* NaO3Ru (Pnma): r²SCAN+rVV10 density 5.43 g/cm³, energy above competing phases 14 meV/atom, cohesive energy 4.69 eV/atom
* Fe3SiTaTi (P63mc): r²SCAN density 9.08 g/cm³, energy above competing phases 9 meV/atom, cohesive energy 5.64 eV/atom, states at Fermi level 0.37 per eV per atom
* C3N3P (R3m): r²SCAN+D4 density 1.12 g/cm³, energy above competing phases 840 meV/atom
* PbCdTeO6 (P42nm): r²SCAN+rVV10 density 7.72 g/cm³, cohesive energy 3.84 eV/atom
* AgSbTe2 (Fd-3m): PBE density 7.03 g/cm³, energy above competing phases 16 meV/atom, cohesive energy 2.60 eV/atom, states at Fermi level 0.26 per eV per atom; vs experiment: AgSbTe2 (Fm-3m): density = 7.12 g/cm³ (X-ray density)
* Br2O2W (Cc): vdW-DF3-opt2 density 5.60 g/cm³, energy above competing phases -27 meV/atom
* Hf3TaFe8 (P3m1): r²SCAN density 11.27 g/cm³, energy above competing phases 16 meV/atom, cohesive energy 5.56 eV/atom, states at Fermi level 0.57 per eV per atom
* NiIn2Sn (Cmcm): r²SCAN density 7.89 g/cm³, energy above competing phases 69 meV/atom, cohesive energy 3.26 eV/atom, states at Fermi level 0.42 per eV per atom
* FRb (Amm2): r²SCAN+rVV10 density 4.31 g/cm³, energy above competing phases 38 meV/atom, cohesive energy 3.74 eV/atom; vs experiment: FRb (NaCl structure, Fm-3m): cohesive energy = 3.54 eV per atom; FRb (halite type, Fm-3m): density = 3.86 g/cm³
* Na2S2Zn (Ibam): r²SCAN+rVV10 density 2.84 g/cm³, energy above competing phases 13 meV/atom, cohesive energy 3.19 eV/atom
* ZrSeS (P-3m1): r²SCAN+rVV10 density 4.63 g/cm³, energy above competing phases 6 meV/atom
* BiBrCdTe2 (C2/m): r²SCAN+rVV10 density 6.79 g/cm³, energy above competing phases 60 meV/atom, cohesive energy 2.57 eV/atom
* CsO3ReS (Pnma): r²SCAN density 4.73 g/cm³, energy above competing phases 50 meV/atom, cohesive energy 5.00 eV/atom
* Mn3N4Re (P-43m): r²SCAN density 7.02 g/cm³, cohesive energy 4.97 eV/atom, states at Fermi level 0.277 per eV per atom
* CoFe2Si2 (C2/m): r²SCAN density 7.20 g/cm³, cohesive energy 4.96 eV/atom, states at Fermi level 0.321 per eV per atom
* Co2O6Sr3 (Imm2): r²SCAN+U density 5.29 g/cm³, energy above competing phases 13 meV/atom